We ran r2SCAN + SOC on MgZnSe$_{2}$ [P3m1] and found that its VB split-off energy is 0.38 eV, its valence-band spin splitting is 0.00 meV, its spin splitting Δ$_{CB}$ is 0.00 meV and its CB spin-splitting coefficient α is 0.10 eV Å.

We ran r2SCAN on Cr$_{3}$AlC [Pm$\bar{3}$m] (remark: metallic, and in good metals electrons carry most of the heat) and found that its K/μ is 1.16, its longitudinal wave velocity is 8.08 km s⁻¹, its v$_{t}$ is 5.11 km s⁻¹, its Debye sound velocity v$_{D}$ is 5.62 km s⁻¹, its θ$_{D}$ is 726 K and its minimum phonon thermal conductivity is 1.9 W/mK.